Task: estimate the r2SCAN+rVV10 result for triclinic C8H7CoN3O2S2 (P-1).
Answer: B/G ratio 3.24, longitudinal sound velocity vL 3.43 km/s, shear sound velocity 1.60 km/s, mean acoustic wave velocity 1.80 km/s, Debye characteristic temperature 236 K and minimal lattice thermal conductivity (k_min) 0.71 W/(m·K)

Task: estimate the HSE result for monoclinic CsAg2P6O18 (C2/m).
Answer: theoretical single-spin-channel band gap 2.15 eV